Simulation summary

With r2SCAN, we obtain for rhombohedral yttrium manganese sulfide YMn4S8 in R-3m a d(log moment)/d(log volume) of 0.41 and an inverse volume compressibility of 49.6 GPa.

With r2SCAN, we obtain for tetragonal Y2Zn7Al intermetallic in P-4m2 a hyperbolic bandwidth of 0.00 eV and an average interband ε₂ between 800 and 2500 nm of 30.

Calculations on rhombohedral Tl3NbSe3S in R3m with r2SCAN+rVV10 yield a theoretical VBM–CBM gap of 2.08 eV.

Calculations on monoclinic Zr2TiNi3PdAs4 in Pm with r2SCAN yield a shear elastic modulus of 69.6 GPa, a Young's modulus of 180 GPa, a Poisson's ratio ν of 0.29, a ρ_calc of 7.66 g/cm3, an inverse volume compressibility of 142 GPa and a universal elastic anisotropy index of 0.11.

Calculations on orthorhombic Zr4Co3Ir intermetallic in Pmmm with r2SCAN yield a Zr 4d partial density of states at the Fermi level per eV per Zr atom of 0.74, a Co 3d partial density of states at the Fermi level per eV per Co atom of 0.22 and an Ir 5d partial density of states at the Fermi level per eV per Ir atom of 0.27.

With r2SCAN, we obtain for tetragonal calcium palladium copper arsenide Ca2PdCu4As3 in P-4m2 a Re(ε) at 633 nm of 5.1 and an ε″(633 nm) of 17.

With r2SCAN+rVV10, we obtain for C11H9NO4 in P-1 an average Bader volume per C atom of 8.8 Å³, an average Bader volume per H atom of 4.9 Å³, an average Bader volume per O atom of 17.2 Å³ and an average Bader volume per N atom of 12.7 Å³.

Calculations on HoAsS in Pnma with r2SCAN yield a ρ_calc of 7.38 g/cm3.

Calculations on monoclinic Ba12FeSi3S20 in Pm with r2SCAN+rVV10 yield an iron electric field gradient (Vzz) of 4.33 ×10²¹ V/m² and an EFG asymmetry parameter η at the Fe site of 0.84.

Calculations on LaC2BrO6 in C2/c with r2SCAN yield an atomic volume of 14.7 Å³ per atom.

Calculations on tetragonal Sc2ZrRu3 intermetallic in P4/mmm with r2SCAN yield a ρ × λ (worst axis) of 9.68 ×10⁻¹⁶ Ω m².

With r2SCAN+rVV10, we obtain for triclinic C15H15N3S in P-1 a number of 2p electrons per carbon atom in filled states of 2.8, a centre of gravity of the occupied C 2p states with respect to the top of the valence band of -5.00 eV, a number of 1s electrons per hydrogen atom in filled states of 0.7, a centre of gravity of the occupied H 1s states with respect to the top of the valence band of -6.06 eV, a number of 2p electrons per nitrogen atom in filled states of 3.5 and a centre of gravity of the occupied N 2p states with respect to the top of the valence band of -5.77 eV.